PBEsol on HSE06 geometries predicts that Ag on Zn's site next to Li on Zn's site in wurtzite ZnO (P63mc) (charge 0, spin 1, about Cs symmetry, nucleus: O with 2 Zn at 1.98 Å, 1 Li at 2.05 Å and 1 Ag at 2.10 Å, 2.1 Å from the atom with the most spin) has an a_iso(¹⁷O) of -15.6 MHz, a ¹⁷O dipolar hyperfine coupling T (A∥ = a_iso + 2T) of -22.0 MHz, a ¹⁷O quadrupole coupling constant of -5.57 MHz and a net unpaired spin inside the atomic Voronoi polyhedron of 0.364 electrons.
B3LYP-D4/C-PCM gives the transition state of the second step of aqueous silicon–nitrogen bond cleavage by H2F3⁻ in the silicon nitride model compound Si(NH2)(OH)2–NH2 (3 further explicit waters, etchant at 1 mol/L, associative path; at this point: Si-N breaks and H transfer) an internuclear distance of the scissile Si–N bond to the leaving group of 2.965 Å and an imaginary frequency magnitude of 127 1/cm.
RPBE//rev-vdW-DF2 predicts that CH3 adsorbed on Si-terminated CoSi2(111) precovered with 2.7 Me-amd per nm² (1.49 nm² cell, Me-amd: N,N'-dimethylacetamidinate) (remark: the same calculation in rev-vdW-DF2 missed its lab check on clean surfaces; the layer has a lower arrangement that the search missed; the clean surface's cell may differ in width) has a ΔΔE_ads vs. clean surface (positive = weaker binding) of 0.02 eV.
r2SCAN + Landauer transport gives Sn replacing Si at the (131) twin boundary of C54-type TiSi2 (1.37 nm⁻² solute, setting a < b < c) (remark: this method missed its lab check on pure metals' clean boundaries; may not be converged) a ΔRA relative to the clean boundary of -0.2 fΩ m², a RA product of 1.74 fΩ m², a ⟨R⟩, average electron reflection probability of 52.1 % and a conductance per area from the Landauer formula of 0.2991 ×10¹⁵ S/m².
binary-encounter-Bethe (BEB) theory on Hartree-Fock orbitals with an ωB97M-V threshold predicts that gaseous AlF3(NCMe) (name: (acetonitrile)trifluoroaluminium) (remark: not checked against measurements; its ionization threshold is unsure) has a total ionisation cross section σ_ion for 15 eV electrons of 0.0786 Å² and a total ionisation cross section σ_ion for 20 eV electrons of 1.39 Å².
transition-state theory on RPBE//r2SCAN+rVV10 gives the etch step (*CH2)SiF3 + HF(g) + H2O(g) → *CH3 + H2O(g) + SiF4(g) (HF breaking the last Si-C back bond, with H2O as the proton's relay) on (101)-oriented α-cristobalite SiO2 with 4.9 single surface silanol groups per square nanometer (in-plane cell area of 1.63 nm²) (remark: r2SCAN+rVV10 missed its lab check on barriers) a log10 k (k in s⁻¹, reaction from the adsorbed state, 25 °C) of -22.1, a log10 k (k in s⁻¹, reaction from the adsorbed state, 250 °C) of -7.3 and a log10 k (k in s⁻¹, reaction from the adsorbed state, 600 °C) of 0.7.
r2SCAN gives an O vacancy with added H near the interface of amorphous Al2O3 on amorphous SiO2 (2.1 Å into the amorphous Al2O3 from interface 1) (remark: one site in one model; shallow levels aren't counted; the passivant doesn't stay bonded at the defect; the defect moves or rebonds away from this site; includes a wider rearrangement of the stack; its depth differs with its charge) a stable charge state at the VBM of amorphous Al2O3 of 3 e and a charge state of lowest formation energy at the conduction band minimum of amorphous Al2O3 of -1 e.
r2SCAN + T-matrix and Boltzmann transport predicts that an Al atom occupying a C lattice site in 4H-SiC (P6_3mc) (4H, h-site C, charge +3, 2 unpaired electrons, Al off-site, interstitial-plus-vacancy-like, no free-carrier scattering, 1×10²⁰ cm⁻³, direction-averaged) (remark: this method missed its lab check on dopants that give free carriers; the defect's scattering is probably a little low; leaves out scattering by the defect's spin or reorientation) has a lattice contribution to thermal conductivity at room temperature including boundary scattering with L_b = 20 nm of 21.2 W/(m K), a lattice contribution to thermal conductivity at room temperature including boundary scattering with L_b = 100 nm of 40.0 W/(m K) and a lattice contribution to thermal conductivity at room temperature including boundary scattering with L_b = 1000 nm of 67.5 W/(m K).
r2SCAN (VASP) gives interstitial Na atom at a coherent twin interface on the (111) plane of cubic GaP (F-43m) (rotational twin, charge state +1) (remark: not checked against measurements; uncertain by about 0.005 eV from the potential step across the fault) a minimum segregation energy over sites in the planar fault, for the side of the polar fault on which the defect has the lower energy, negative if bound to the fault of -0.537 eV.
HSE06 predicts that a vanadium atom occupying a Si lattice site in orthorhombic Si2N2O (Cmc2_1) (μ_tot(q = +1) = 0 μB, μ_tot(q = 0) = 1 μB) has a mass-weighted displacement ΔQ between charge states +1 and 0 of 1.37 amu^½ Å and a maximum atomic displacement between charge states +1 and 0 of 0.17 Å.
PBEsol on r2SCAN geometries predicts that one impact of a neutral 50 eV Ar atom on (100) face of TiN with no adsorbed species (at normal incidence, lateral offsets 1.08 Å from N at the top and 1.12 Å from Ti 0.2 Å down from the top, surface at 0 K) (remark: not checked against measurements; one trajectory, not a mean) has a residual energy change ΔE (relaxed slab and departed species at rest minus unperturbed slab and free projectile) of 4.87 eV.
r2SCAN+rVV10 on rescaled r2SCAN geometries gives Br hopping between interstitial positions in hexagonal TaN (P-62m) (host N pushed off its site and replaced by Br in the relaxed initial state) (remark: not checked against measurements; the small cell strains the interstitial, raising its energy; the small cell strains the saddle, raising its energy; a lower path may have been missed) an E_m along [001] (no ZPE) of 3.76 eV and a migration energy E_m along [001] including r2SCAN ZPE of 3.75 eV.
RPBE//rev-vdW-DF2 predicts that the elementary step SiH2SiH2* → 2 SiH2* on HfSi(210) with Si termination (indexed with b < c < a) (remark: not checked against measurements) has an energy change of the surface reaction, each species adsorbed on its own of 0.25 eV.
B2GP-PLYP-D3(BJ)//ωB97X-D3(BJ) gives the gas-phase dissociative ionization e⁻ + CoCp(PMe3) → CoCp⁺ + PMe3 + 2 e⁻ (remark: not checked against measurements) a thermochemical threshold at 0 K of 9.21 eV.
rev-vdW-DF2 with spin-orbit coupling gives bilayer ZnI2 of CdI2 type with parallel layers in AbC/BcA stacking (anion positions in capital letters, lowest atomic plane first) (remark: not checked against measurements) a theoretical band gap of 1.4 eV.
harmonic transition-state theory on optB88-vdW//rev-vdW-DF2 predicts that the reaction Hf(HCl)(NH2)CpCl* → Hf(NH2)CpCl* + HCl* on Hf/N-terminated HfN(100) (remark: the same calculation in rev-vdW-DF2 missed its lab check on barriers; a reactant or product has no intact minimum) has a log10 of the rate constant of the forward reaction in s⁻¹ at 200 °C of 11.2, a log10 of the rate constant of the forward reaction in s⁻¹ at 300 °C of 11.4 and a log10 of the rate constant of the forward reaction in s⁻¹ at 400 °C of 11.5.
rev-vdW-DF2 predicts that the reaction Al(CH3)3* → Al(CH3)2* + CH3* on Al/Cu-terminated η2-CuAl(001) (axes b < c < a) (remark: this method puts whole depositions too far uphill) has an energy change of the surface reaction, each species adsorbed on its own of -0.28 eV.
LAK with a full core hole on r2SCAN geometries predicts that an O atom (neighbours Ga at 1.84 Å (which has 4 O), Zn at 1.92 Å (5 O), Zn at 2.02 Å (4 O), Zn at 2.18 Å (4 O)) in amorphous ternary oxide containing gallium and zinc in a mole ratio of 2 to 1 (undefected host, quenched structure no. 6, broadening width 1 eV, energies corrected to reproduce the experimental peak in ZnO) (remark: such values missed their lab check; a learned potential made the glass) has an O K-edge XAS peak position (5th of 5 peaks) of 545.3 eV.
PBEsol on rescaled r2SCAN geometries gives an unsupported nanowire of diameter 0.59 nm with its axis along [100], made of cubic AuAl2 (Fm-3m) (periodic Al6Au3 cell of 9 atoms, current parallel to the wire, at 300 K) (remark: not checked against measurements; partly reconstructed from the ideal cut; run without spin, though it may be magnetic) a ballistic conductance at E − E_F = -0.2 eV of 1.18 G₀, a ballistic conductance at E − E_F = -0.1 eV of 1.61 G₀, a ballistic conductance at E − E_F = +0.1 eV of 1.93 G₀ and a ballistic conductance at E − E_F = +0.2 eV of 1.81 G₀.
HSE06 predicts that an O monovacancy complexed with a Hf atom occupying an Al lattice site in corundum (Al2O3) (charge 0, spin 1/2, about C1 symmetry, nucleus: Hf with 5 O at 2.02 to 2.34 Å, part of the defect and with the most spin) has a net unpaired spin inside the atomic Voronoi polyhedron of 0.527 electrons, an integrated s spin density inside the atomic PAW sphere of 0.004 electrons, a spin-up minus spin-down p occupation in the atom's PAW sphere of 0.011 electrons and a d-projected spin magnetization within the atom's PAW sphere of 0.433 electrons.
LDA predicts that polar orthorhombic (Pca21) Hf0.5Zr0.5O2 with N on 3.12% of the anion sites and compensating vacancies on 1.56% of the O sites ((111) epitaxial film, biaxial strain of 0%, alloy modelled by one Hf16Zr16O61N2 SQS, spatially uniform switching by oxygen transit through the metal planes, via Pbcm) (remark: the same calculation in r2SCAN+rVV10 missed its lab check; real films switch at far lower fields) has an intrinsic E_c from the steepest slope of the path (forward) of 20.1 MV/cm and an intrinsic switching field from the maximum slope of the energy path, backward of 19.7 MV/cm.
LAK on r2SCAN geometries predicts that Si3Ge:Tl (P-4m2, [Tl] = 7.5×10²⁰ cm⁻³, 6.25% of Ge sites) (ordered alloy, periodically repeated neutral dopants, lattice constants fixed at the undoped r2SCAN values, no SOC) (remark: the same calculation in HSE06 missed its lab check) has a rigid-band optical effective mass of the undoped host along the c axis at the same hole density of 0.359 m_e and an optical mass for E ⊥ c in the rigid-band model of the undoped crystal at matched hole density of 0.358 m_e.
optB88-vdW//rev-vdW-DF2 gives HCO adsorbed on Ru(0001) precovered with 2.9 CH2CHCH2 per nm² (1.02 nm² cell) (remark: the same calculation in rev-vdW-DF2 missed its lab check on clean surfaces; an adsorbed state may be short-lived) an E_form (ref. CH4(g), H2O(g), H2(g)) of 1.04 eV.
DD-PBE0 on HSE06 geometries gives an O monovacancy complexed with a P atom occupying a Si lattice site in tetragonal HfSiO4 (I4_1/amd) (charge 0, spin 1/2, about Cs symmetry, nucleus: P with 3 O at 1.61 to 1.64 Å, part of the defect, 3.06 Å from the atom with the most spin) (remark: this charge is never the stable one; the isotropic part lacks core polarization) an A_iso(³¹P) of 1151 MHz and a ³¹P dipolar HFC A_dip (A∥ = A_iso + 2A_dip) of 35.4 MHz.